We ran phonons alone in r²SCAN, at 300 K on Co3Ni3CuSi14 (space group No. 146) (spin-orbit: if heavy) and found that its phonon contribution to the electrical resistivity at 300 K at the r2SCAN level, with any spin-orbit coupling (SOC) correction included is 7.09 μΩ-cm and its electron mean free path λ (300 K) is 31.6 nm.